DFT-r2SCAN gives the rutile TiO₂ (301)[010] symmetric tilt grain boundary (remark: from thin grains and few k-points, so it can be tenths of an eV off; may depend on the cell's size) a highest occupied level relative to the bulk valence band maximum of -0.08 eV and a lowest empty level relative to the bulk conduction band minimum of 0.09 eV.